Compound  Symmetry  Case  Theory  Remark  Result
cubic MnRuCoSn  F-43m  (110) facet, 4.3 Å slab  PBEsol+SOC  -  specific surface energy 1.8 J/m²
rhombohedral Ba2LaTaO6  R-3  Ta-site Cr, sublattice concentration 1/4  r2SCAN  -  a 6.101 angstrom; unit cell dimension c 14.78 angstrom; average bond length at the dopant site (6 nearest neighbors) 1.896 angstrom; relative change in mean atomic volume -1.975 %
cubic UNi4Al  F-43m  neutral U antisite on the Ni site, 24-atom cell, μi = μi(pure element)  r2SCAN  -  E_f 1.5 eV
orthorhombic HfWMo2Si8  Cmmm  neutral vacancy on the Si sublattice (next to 1 Hf, 4 Mo and 5 Si), supercell of 24 atoms  BLYP  -  electronic density of states near the Fermi level (within about 0.4 eV) 0.424 states/eV per atom
RbSnCl3  Amm2  -  rev-vdW-DF2  doubtful: it includes the strain energy of another functional's geometry  E_f -1.6 eV/atom
SnGe3SSe3  Pm  -  PBEsol  -  mass density 5.619 g cm⁻³; avg. NN distance rNN 2.639 angstrom; a 4.043 angstrom; length of lattice vector b 7.870 angstrom; unit cell dimension c 5.625 angstrom; lattice angle β of the conventional cell 90.60 deg
monoclinic CuAlSSe  Cc  -  HLE16  -  effective mass of electrons 0.28 m₀
TaPtNiCu  I-4m2  (100) surface, 7.5 Å film  r2SCAN  -  specific surface energy 2.5 J/m²
monoclinic Cs4CrSe3S  Cm  -  r2SCAN  -  E_f -1.2 eV/atom
monoclinic Bi3GaO6  P2_1/c  O-site F (site 2 of 3), sublattice concentration 1/24  PBEsol  -  substitution energy -0.6 eV
tetragonal Sc2Zn  I4/mmm  -  TM  -  computed VBM–CBM gap 0.0 eV
PdNiSn  -  (010)-oriented film, approximately 9 Å thick, indexed in the ordered unit cell, with Cu on the outermost Pd sites  r2SCAN  -  electronic density of states near the Fermi level (within about 0.2 eV) 0.454 states/eV per atom
tetragonal ZrCuSiP  P4/nmm  neutral vacancy on the Zr sublattice, 32-atom cell, μi = μi(pure element)  r2SCAN  -  E_f 5.0 eV
monoclinic ScTa5Nb10C8  Cm  widely separated impurity pair  PBEsol  -  electronic density of states near the Fermi level (within about 0.4 eV) 0.527 states/eV per atom
ThNiSi  I41md  (110) surface, 10.0 Å film  PBEsol  -  electronic density of states near the Fermi level (within about 0.2 eV) 0.969 states/eV per atom
RbAlS2  Ama2  -  r2SCAN+SOC  -  effective mass of electrons 0.39 m₀